Simulation summary

| compound | symmetry | case | method | remark | result |
|---|---|---|---|---|---|
| Zr₃S₂Se₄ | R3 | at 1.5 GPa | B1WC | - | calculated energy gap 1.11 eV |
| MgCdZn2S4 | P-42m | - | PBEsol | - | hole conductivity effective mass (directional harmonic mean) 0.421 m0; G_VRH 24.20 GPa; Young's modulus (Voigt–Reuss–Hill average) 64.92 GPa; elastic stiffness coefficient c11 85.03 GPa; elastic stiffness coefficient c12 58.13 GPa |
| TiCrRu₅Ir | Amm2 | - | PBEsol+SOC | - | mean density of states in a window of roughly ±0.4 eV centred on EF 1.052 states/eV per atom |
| Cd₂AgGaTe₄ | I-42m | - | PET-OMAD-S (machine-learned potential) | - | volume per atom 32.1 Å³/atom |
| AgCuIn₂Se₄ | I-42m | - | PBEsol | - | G_VRH 18.20 GPa; Young's modulus (Voigt–Reuss–Hill average) 49.50 GPa; elastic stiffness coefficient c11 73.89 GPa; elastic stiffness coefficient c12 52.91 GPa; elastic stiffness coefficient c13 51.35 GPa; elastic stiffness coefficient c33 71.81 GPa |
| MoZnSb | I4mm | - | r²SCAN | - | resistivity–mean free path product in the basal plane 12.24 10⁻¹⁶ Ω m²; ρλ product along [001] 19.65 10⁻¹⁶ Ω m² |
| AgSbF4 | P4/mmm | - | SevenNet-l3i5 (machine-learned potential) | - | K0 67 GPa |
| KAg₃SnSe₄ | P-43m | - | GAM | without LO-TO splitting | maximum zone-center phonon frequency (no LO-TO splitting) 216 cm-1 |
| MnCo₅ | P-62m | - | LDA (VWN) | doubtful: the run may have ended in a false, metastable or unconverged electronic or spin state | largest on-site spin moment 0.000 μ_B |
| NbVW₂ | Fm-3m | - | HSE06 | - | formation enthalpy -0.01 eV per atom |
| Y₃Au₂Ga | P4/mmm | - | mBEEF | - | volume per atom 23.0 Å³/atom |
| Zn₂Ga₂O₅ | R3m | - | HSE06 | - | calculated direct band gap 3.007 eV |